{"formula": "manganese substituting for aluminum at the coincidence interface between Al-terminated θ-CuAl2(001) and TiN(001)", "case": "most stable site, one solute atom per 0.72 nm², matched at 1:4 surface cells, rotated by 0°, TiN strained by 0.3% and 0.3%", "xc": "r2SCAN", "remark": "an idealized interface, with no sites tried inside the TiN", "nearest N neighbor distance of the Mn solute [Å]": 1.98, "nearest Cu neighbor distance of the Mn solute [Å]": 2.54, "nearest Al neighbor distance of the Mn solute [Å]": 2.69, "Bader charge on the Mn solute atom [e]": 0.24, "m_Hirshfeld of the Mn solute [Bohr magnetons]": 3.51, "manganese solute atomic volume from Voronoi analysis [Å^3]": 15.1}
{"formula": "manganese segregated at the Rh(111)∥N-terminated wz-AlN(000-1) coincidence interface", "case": "most stable site, one solute atom per 0.75 nm², matched at 4:3 surface cells, rotated by 30°, AlN strained by -0.1% and -0.1%", "xc": "r2SCAN", "remark": "an idealized interface, with no sites tried inside the AlN", "nearest N neighbor distance of the Mn solute [Å]": 2.52, "nearest Rh neighbor distance of the Mn solute [Å]": 2.57, "nearest Al neighbor distance of the Mn solute [Å]": 2.98, "Bader charge on the Mn solute atom [e]": 1.04, "m_Hirshfeld of the Mn solute [Bohr magnetons]": 3.98, "manganese solute atomic volume from Voronoi analysis [Å^3]": 13.5}